individual iridium atom adsorbed on Si(111) whose outermost atoms are each terminated by one chlorine atom by PBEsol (remark: the same calculation in r2SCAN+rVV10 missed its lab check on metal adatoms; it lies within the top layers, so is no ordinary adatom) → adatom binding energy relative to the free atom (negative = bound) -6.843 eV
elementary step CHCHCHCCH* + * → CHCCHCHC* + H* on Ru(101̄1) by RPBE//rev-vdW-DF2 (remark: not checked against measurements) → reaction energy for separately adsorbed reactants and products -0.41 eV
gas-phase reaction BMe2(vinyl) → BHMe2 + C2H2 by ωB97M-V//PBE0-D3(BJ) (remark: not checked against measurements) → molar enthalpy of reaction, Δ_rH_m, at 298 K 198.4 kJ/mol, Gibbs free energy of reaction at 298 K and 1 bar 155 kJ/mol, Gibbs free energy of reaction at 500 K and 1 bar 124 kJ/mol, Gibbs free energy of reaction at 700 K and 1 bar 93 kJ/mol
the gas-phase dissociative electron attachment e⁻ + Sn(O)Me2 → Sn(O)Me⁻ + CH3 by ωB97M-V//ωB97X-D3(BJ) (remark: not checked against measurements) → minimum energy thermochemically required for the reaction at 0 K 0.08 eV
reaction Rh(acac)* → Rh(CH3C(O)CHC(CH2)O)* + H* on Rh(211), acac: acetylacetonate by rev-vdW-DF2 (remark: this method puts whole depositions too far uphill) → reaction energy for separately adsorbed reactants and products -0.56 eV
HfN (hafnium nitride) [Fm3̄m], one F atom captured by the N monovacancy, nearest neighbors of F: 6 Hf by PBEsol on rescaled r2SCAN geometries (remark: not checked against measurements) → Eb of interstitial F to the vacancy (no ZPE, Eb > 0 for attraction) 2.64 eV, F–vacancy binding energy (relative to interstitial F, positive for attraction, with r2SCAN ZPE correction) 2.72 eV
amorphous InGaZnO4 of low density (5.53 g/cm³), O atom (bonded to 2 In and 1 Ga; 3.61 Å from the defect) at interstitial H (charge -1; as a hydroxyl; nearest metals Ga at 2.2 Å, Zn at 2.4 Å, In at 2.7 Å, Ga at 2.8 Å and Zn at 2.9 Å) by r2SCAN (remark: not checked against measurements; a learned potential made the glass; metals trap two of the electrons, and in HSE06 such forms are almost never as stable as charge +1; includes a lasting rearrangement of the glass; without the cell's charged background, about 0.2 eV higher per unit of positive charge; with the core hole its sign may differ) → O 1s BE shift (initial state only) vs. mean O BE of the defect-free film 0.58 eV, initial-state ΔBE(O 1s) vs. the same atom without the defect 0.25 eV
bare Cu(111), ordered monolayer of the carboxylic acid C12H22O2 (R-COOH → RCOO* + ½ H2, R = undec-10-enyl), 4.55 molecules per nm², 1 per cell by optB88-vdW on rev-vdW-DF2 geometries (remark: not checked against measurements) → per-molecule reaction energy ΔEr (from the uncoated surface and gaseous reactant, ΔEr < 0 favorable) -1.89 eV
non-crystalline In-Zn oxide of metal composition In:Zn = 1:1, Zn atom (bonded to 5 O; to 4 O without the defect; 2.73 Å from the defect) at interstitial H (charge -1; as a hydroxyl; nearest metals Zn at 2.4 Å, Zn at 2.6 Å, Zn at 2.7 Å, Zn at 2.7 Å and Zn at 2.9 Å) by r2SCAN (remark: not checked against measurements; a learned potential made the glass; it may ionize in a larger cell; metals trap two of the electrons, and in HSE06 such forms are almost never as stable as charge +1; includes a lasting rearrangement of the glass; without the cell's charged background, about 0.2 eV higher per unit of positive charge; with the core hole its sign may differ) → Zn 1s BE shift (initial state only) vs. mean Zn BE of the defect-free film 0.04 eV, initial-state ΔBE(Zn 1s) vs. the same atom without the defect -0.14 eV
4H-SiC (P63mc) with Al on 1.56% of the Si sites (7.6×10²⁰ cm⁻³), periodic array of neutral dopants, site beside 4 C (hexagonal), at the undoped r2SCAN lattice, site symmetry 3m, no spin-orbit coupling by r2SCAN (remark: not checked against measurements) → calculated band gap Eg of the undoped host 2.605 eV
B_Mo defect 5.0 Å beneath the Si-terminated surface of tetragonal MoSi₂(112), B moves off-site on relaxation by rev-vdW-DF2 (remark: this method missed its lab check on pure metals; metastable, as the impurity lies lower away from the site) → energy change on replacing one molybdenum atom with boron drawn from gaseous BH₃ less 3/2 H₂, the removed atom going to solid molybdenum 3.96 eV
two-atom system of uncharged Tc and Te in free space, most stable electronic state found, plus sign indicates excess positive charge on the Te side by scalar-relativistic r2SCAN → net electric dipole at a pair distance of 0.35 Å -2.77 D, net electric dipole at a pair distance of 0.4 Å -3.08 D, net electric dipole at a pair distance of 0.45 Å -2.95 D, net electric dipole at a pair distance of 0.5 Å -3.94 D, net electric dipole at a pair distance of 0.6 Å -0.14 D, net electric dipole at a pair distance of 0.7 Å 1.81 D